DFT results

1. hexagonal Zr₆RhAl₂ in P6̄2m, hexagonal, Zr_Al⁰ center, vs. pure elements, 27 atoms/cell: PET-OMat-S (machine-learned potential) formation energy E_f 0.87 eV
2. PoSbBr in P3m1: r²SCAN+D3(BJ) lattice parameter along the a axis 4.255 angstrom, unit-cell edge length c 6.471 angstrom, density ρ 6.720 g/cc, average nearest-neighbor distance 3.055 angstrom, mean layer spacing 6.471 angstrom